Task: estimate the r²SCAN result for YCuSe2 (P1).
Answer: cell volume per atom 24.1 A^3/atom

Q: What does r²SCAN give for ZnCu₁₄Ge (#38)?
A: The cell volume per atom is 11.8 A^3/atom.

Task: estimate the r²SCAN result for GaBa (#2).
Answer: cell volume per atom 33.5 A^3/atom

Task: estimate the r²SCAN result for CdSmB₅O₁₀ (#14).
Answer: cell volume per atom 9.5 A^3/atom

Task: estimate the r²SCAN result for Ga₃AgPd₄Sr₂ (#115).
Answer: cell volume per atom 20.3 A^3/atom

Q: What does r²SCAN give for Cu₂Pd₇Ca₃ (#166)?
A: The cell volume per atom is 17.8 A^3/atom.

Task: estimate the r²SCAN result for SnPtCeH₂ (#194).
Answer: cell volume per atom 15.6 A^3/atom

Q: What does r²SCAN give for Ta2VFe3 (R-3m)?
A: The cell volume per atom is 13.7 A^3/atom.

Q: What does r²SCAN give for Pt₃Ca₂Si₅ (#72)?
A: The cell volume per atom is 17.2 A^3/atom.

Q: What does r2SCAN+rVV10 give for Ra2CuCl6 (P21/c)?
A: The cell volume per atom is 28.9 A^3/atom.

Q: What does r²SCAN give for Rh₅Sr₂Ge₄ (#69)?
A: The cell volume per atom is 18.9 A^3/atom.

Task: estimate the r2SCAN+U result for OsZnCu₂O₆ (#15).
Answer: cell volume per atom 11.3 A^3/atom

Q: What does r²SCAN give for SrCa2Pd7B2 (R-3m)?
A: The cell volume per atom is 16.9 A^3/atom.

Task: estimate the r²SCAN result for CePtH (Cmcm).
Answer: cell volume per atom 16.7 A^3/atom

Task: estimate the r²SCAN result for Sn₃GaIr₄Sr₂ (#115).
Answer: cell volume per atom 21.5 A^3/atom

Q: What does r²SCAN give for Zn₅Ba (#63)?
A: The cell volume per atom is 19.6 A^3/atom.

Task: estimate the r²SCAN result for Zn₄RuHf₅ (#123).
Answer: cell volume per atom 17.5 A^3/atom

Q: What does r2SCAN+rVV10 give for CeTl₂Br₆ (#148)?
A: The cell volume per atom is 34.1 A^3/atom.

Q: What does r²SCAN give for Fe3Al2Si (P-3m1)?
A: The cell volume per atom is 11.2 A^3/atom.

Q: What does r2SCAN+U+rVV10 give for TlMnSbCl6 (P312)?
A: The cell volume per atom is 29.7 A^3/atom.

Task: estimate the r2SCAN+U result for La2Co2O7 (I-4).
Answer: cell volume per atom 12.8 A^3/atom

Task: estimate the r2SCAN+U result for VBeF₄ (#63).
Answer: cell volume per atom 11.4 A^3/atom

Q: What does r²SCAN give for Ga₂InCa₈ (#71)?
A: The cell volume per atom is 30.9 A^3/atom.

Q: What does r²SCAN give for AlLi₅Si₂O₈ (#5)?
A: The cell volume per atom is 10.1 A^3/atom.